Calculations on VFeCo4Ga2 (space group R-3m, rhombohedral) with r2SCAN (remark: the magnetic order is undecided) yield a largest atom-resolved magnetic moment of 3.08 μ_B, a magnetization of 0.00 T, a spin polarization ratio at the Fermi energy (absolute value) of 0.00 % and an energy gain of the FM state over the most stable alternative spin configuration of -1 meV per magnetic atom.

With r2SCAN, we obtain for In8Rh(PF6)7F6 (space group P1) (remark: the magnetic order is undecided) a largest atom-resolved magnetic moment of 0.16 μ_B, a magnetization of 0.00 T and an energy gain of the FM state over the most stable alternative spin configuration of 0.0 meV per magnetic atom.

With r2SCAN, we obtain for BaGdCl5 (space group C2/c) (remark: the magnetic order is undecided) a largest atom-resolved magnetic moment of 6.97 μ_B, a magnetization of 0.45 T and an energy gain of the FM state over the most stable alternative spin configuration of 0.0 meV per magnetic atom.

Calculations on B2 TiIr with r²SCAN+rVV10 yield a largest atom-resolved magnetic moment of 0.46 μ_B, a magnetization of 0.27 T, a spin polarization ratio at the Fermi energy (absolute value) of 57 % and an energy gain of the FM state over the most stable alternative spin configuration of 19 meV per magnetic atom.

Calculations on MnSc7W12O48 (space group P1, triclinic) with r2SCAN (remark: the magnetic order is undecided) yield a largest atom-resolved magnetic moment of 3.26 μ_B, a magnetization of 0.04 T and an energy gain of the FM state over the most stable alternative spin configuration of 0.0 meV per magnetic atom.

With HSE06, we obtain for La8CrV7O32 (space group P1, triclinic) (remark: the magnetic order is undecided) a largest atom-resolved magnetic moment of 0.76 μ_B and a magnetization of 0.02 T.

With HSE06, we obtain for Ca7MnV8O16 (space group C2, monoclinic) a largest atom-resolved magnetic moment of 4.25 μ_B, a magnetization of 0.16 T and an energy gain of the FM state over the most stable alternative spin configuration of -140 meV per magnetic atom.

With r²SCAN+U+rVV10, we obtain for copper germanate (space group P-1, triclinic) a largest atom-resolved magnetic moment of 0.72 μ_B, a magnetization of 0.00 T and an energy gain of the FM state over the most stable alternative spin configuration of -5 meV per magnetic atom.